rev-vdW-DF2 run on C2H6 adsorbed on Al/Ni-terminated NiAl(110) finished: adsorbate C–H bond length = 1.10 Å, C–C bond distance in the adsorbate = 1.52 Å
rev-vdW-DF2 run on Ru(tmm)(CO)3 adsorbed on Ru(0001) precovered with 7.5 NH per nm², 1.59 nm² cell, tmm: trimethylenemethane finished: adsorbate C–H bond length = 1.16 Å, d_max(C-O) within the adsorbate = 1.26 Å
rev-vdW-DF2 run on SiCl3CH3 on the (111) surface of iridium finished: adsorbate C–H bond length = 1.10 Å, adsorbate C–Si bond length = 1.84 Å, d_max(Si-Cl) within the adsorbate = 2.07 Å
rev-vdW-DF2 run on SiH3CH3 adsorbed on Si-terminated tetragonal MoSi2(112) precovered with 14.5 F per nm², 1.24 nm² cell (remark: the surface itself rearranges; the layer has a lower arrangement that the search missed; may include a further rebuilding of the surface) finished: adsorbate C–H bond length = 1.10 Å, adsorbate C–Si bond length = 1.88 Å, adsorbate Si–H bond length = 1.49 Å
rev-vdW-DF2 run on Al(CH3CH(CH2)CH3)2(acac) adsorbed on Al/Co-terminated CoAl(110), acac: acetylacetonate finished: adsorbate C–H bond length = 1.17 Å, d_max(Al-O) within the adsorbate = 1.86 Å, d_max(C-O) within the adsorbate = 1.47 Å
rev-vdW-DF2 run on CH4 adsorbed on Rh(111) with a precoverage of 7.9 CH3 nm⁻², surface cell area 1.01 nm² (remark: the search may have missed a lower arrangement of the layer) finished: adsorbate C–H bond length = 1.10 Å
rev-vdW-DF2 run on Co(CH3N(CH3)CH2CHN(CH3)CH3)Cl adsorbed on Co(0001) finished: adsorbate C–H bond length = 1.15 Å, C–C bond distance in the adsorbate = 1.54 Å, adsorbate Co–N bond length = 2.07 Å, adsorbate Co–Cl bond length = 2.27 Å
rev-vdW-DF2 run on CH3I adsorbed on Si-terminated NiSi2(111) finished: adsorbate C–H bond length = 1.09 Å, adsorbate C–I bond length = 2.15 Å
rev-vdW-DF2 run on CH4 adsorbed on Hf/N-terminated HfN(100) (remark: the program warned about an electronic state) finished: adsorbate C–H bond length = 1.10 Å
rev-vdW-DF2 run on MoHCp2 adsorbed on Mo/N-terminated β-Mo2N(001) finished: adsorbate C–H bond length = 1.14 Å
rev-vdW-DF2 run on CH4 adsorbed on Ru/Si-terminated CsCl-type RuSi(110) finished: adsorbate C–H bond length = 1.10 Å
rev-vdW-DF2 run on Al(CH3CH(CH2)CH3)2(acac)(ads) on RhAl(110) (Al/Rh termination), acac: acetylacetonate finished: adsorbate C–H bond length = 1.15 Å, d_max(Al-O) within the adsorbate = 1.88 Å, d_max(C-O) within the adsorbate = 1.46 Å